First-principles data

formula  case  functional  remark  IAO atomic charge of nitrogen in the electronic ground state [e]
SiO2 on Si3N4  N atom (bonded to 1 H at 1.03 Å and 3 Si at 1.81 to 2.06 Å; 4.8 Å from the defect's centre; 3.2 Å into the amorphous Si3N4 from the other interface) at an N vacancy (charge +1; 5.8 Å into the amorphous Si3N4 from the interface) in a stack  HSE06  one small model of the interface; atoms move off their sites; a lower structure may be missing  -0.90